{"compound": "gaseous Mo(CO)3(PMe3)", "system": "name: tricarbonyl(trimethylphosphine)molybdenum", "method": "ωB97X-D3(BJ)", "minimum Mo–C distance between central atom and ligand [Å]": 1.906, "largest Mo–C separation between centre and ligand [Å]": 2.006, "r(Mo-P) [Å]": 2.470, "smallest C–Mo–C bond angle [°]": 87, "maximum bond angle θ(C-Mo-C) [°]": 89, "minimum bond angle θ(C–Mo–P) [°]": 89}
{"compound": "gaseous Mo(CO)5(PF3)⁻", "system": "doublet, anion of: pentacarbonyl(trifluorophosphine)molybdenum", "method": "ωB97X-D3(BJ)", "minimum Mo–C distance between central atom and ligand [Å]": 1.966, "largest Mo–C separation between centre and ligand [Å]": 2.037, "r(Mo-P) [Å]": 2.693, "smallest C–Mo–C bond angle [°]": 89, "maximum bond angle θ(C-Mo-C) [°]": 175, "minimum bond angle θ(C–Mo–P) [°]": 77}
{"compound": "gaseous Mo(EtCp)2H2⁺", "system": "doublet, cation of: bis(ethylcyclopentadienyl)dihydridomolybdenum", "method": "ωB97X-D3(BJ)", "minimum Mo–C distance between central atom and ligand [Å]": 2.291, "largest Mo–C separation between centre and ligand [Å]": 2.322, "Mo–H distance (center to ligand) [Å]": 1.659, "EtCp-Mo-EtCp angle [degrees]": 152, "EtCp-Mo-H angle [degrees]": 102, "H–Mo–H interatomic angle [°]": 64}
{"compound": "gaseous Mo(CO)(CNMe)⁺", "system": "sextet, cation of: carbonyl(methyl isocyanide)molybdenum", "method": "ωB97X-D3(BJ)", "minimum Mo–C distance between central atom and ligand [Å]": 2.218, "largest Mo–C separation between centre and ligand [Å]": 2.232, "C–Mo–C interatomic angle [°]": 180}